Within GLLB-SC, a free-standing 2D crystal of Pt4SeS7 (under an in-plane biaxial strain of +0.5%) is found to have a calculated Eg (direct) of 2.758 eV. Within PBEsol, Li2BiNbO6 in P4/m, No. 83 is found to have a V/N of 12.0 A^3/atom. Within mBJ, NaCrO2 in C2/m (-1.5% biaxial strain in the (001) plane) (remark: doubtful) is found to have an electron band mass of 2.00 m0. SrLaGaO4 in I4mm (+1% biaxial strain in the (110) plane) was studied in PBEsol, where its electron band mass equals 0.65 m0.